First-principles data

compound & space group & functional & formation energy [eV/atom] \\
\hline
Cd-Y-Zn-Al compound CdY$_{4}$Zn$_{2}$Al & No. 166 & PBEsol & -0.37 \\